Calculated properties

## La<sub>6</sub>Ni<sub>4</sub>N<sub>6</sub>Sb<sub>3</sub>P in #38
r2SCAN+rVV10 results
DOS within ~0.4 eV of E<sub>F</sub>: 0.310 states/eV per atom

## Zr<sub>3</sub>CoNiSi<sub>3</sub> in #38
r2SCAN+rVV10 results
DOS within ~0.4 eV of E<sub>F</sub>: 0.653 states/eV per atom

## ZrAgZn<sub>2</sub> in #225
BLYP results
DOS within ~0.4 eV of E<sub>F</sub>: 0.443 states/eV per atom

## Sr<sub>2</sub>CaPd<sub>3</sub>Sb<sub>4</sub> in #115, neutral vacant antimony site (site 2 of 3), 30-atom cell
HSE03 results
DOS within ~0.4 eV of E<sub>F</sub>: 0.362 states/eV per atom

## Y<sub>2</sub>Pd<sub>4</sub>GaSn<sub>3</sub> in #21
r2SCAN+SOC results
DOS within ~0.4 eV of E<sub>F</sub>: 0.474 states/eV per atom

## CaNi<sub>4</sub>Al<sub>8</sub> in #12, neutral vacant aluminum site (10-fold site), 26-atom cell
HSE06 results
DOS within ~0.4 eV of E<sub>F</sub>: 0.315 states/eV per atom

## TaMo3Se6Te2 in P3m1, V substituting for Mo (site 2 of 3), 1 in 9
r2SCAN+rVV10 results
DOS within ~0.4 eV of E<sub>F</sub>: 0.318 states/eV per atom
spin polarization ratio near the Fermi energy: -0.62 %
total magnetic moment per cell: 2.254 μB
maximum spin magnetic moment on a single atom: 0.376 μB

## Sc<sub>5</sub>MoN<sub>6</sub> in #12
HSEsol results
DOS within ~0.4 eV of E<sub>F</sub>: 0.308 states/eV per atom